Computed values

Formula  Space group  System  Method  Computed band gap [eV]
YSc2N3  Cmcm  (001) surface, 11.7 Å film  GGA-PBE  0.26
AlY₂ScO₆  #187  (112̄0)-oriented surface, thickness t = 7.1 Å  GGA-PBE  3.21